First-principles data

formula; symmetry; functional; result
Sr2TiPtO6; P4/mcc; optB88-vdW; DOS near E_F (about ±0.4 eV) 0.297 states/eV per atom
Ga3BN2Sb2; Pm; DFT (PBEsol); atomic volume 17 Å3/atom